First-principles data

* hydroxylated monoclinic HfO2(-111), with 2.3 terminal OH and 2.3 bridging OH per nm², Cl atom (in AlClHO; bonded to Al) of the adsorbed product of the step O-AlMeCl* + H2O → O-AlCl(OH)* + CH4 (earlier: AlMe2Cl monomer binds at O-H and loses Me as CH4), coverage 0.76 per nm²: r2SCAN ΔSCF on r2SCAN+rVV10 geometries (remark: not checked against measurements; the product may have lower forms) ΔBE Cl 2p3/2 vs. gaseous AlMe2Cl reference (Cl bonded to Al) -0.89 eV, initial-state part of the Cl 2p3/2 shift (relative to Cl bonded to Al in gaseous AlMe2Cl) -0.10 eV, final-state (screening) part of the Cl 2p3/2 shift (relative to Cl bonded to Al in gaseous AlMe2Cl) -0.79 eV
* clean hexagonal 4H-SiC(11-20), Cl atom (bonded to Si, and to Si of the surface) of intact adsorbed SiMe3Cl, at a coverage of 0.93/nm²: HSE06 ΔSCF on r2SCAN+rVV10 geometries (remark: not checked against measurements; at best metastable, as a reacted form is lower) Cl 2p3/2 binding energy shift relative to Cl bonded to Si in gas-phase trimethylchlorosilane 0.47 eV